Calculated properties

Calculations on the O vacancy in cubic yttrium sesquioxide [Ia-3, cubic] (charge -1, spin 1/2, about C1 symmetry, nucleus: Y with 6 O at 2.25 to 2.34 Å, 3.85 Å from the atom with the most spin) with HSE06 (remark: hardly checked against measurements for such a metal; the orbital term is left out, and may be large; the isotropic part lacks core polarization) yield a ⁸⁹Y Fermi contact coupling a_iso of -11.6 MHz and an axial component b of the ⁸⁹Y hyperfine tensor (where A∥ = a + 2b) of -0.80 MHz.